Computed values

Formula; Space group; Method; Lattice constant a [Å]; Lattice constant c [Å]; Density [g/cm³]; Mean distance to the nearest neighbour [Å]; Shortest distance from Pb to another atom [Å]
Pb2HfNbO6; P4/mmm; DFT-r2SCAN; 4.095; 8.204; 9.439; 2.207; 2.892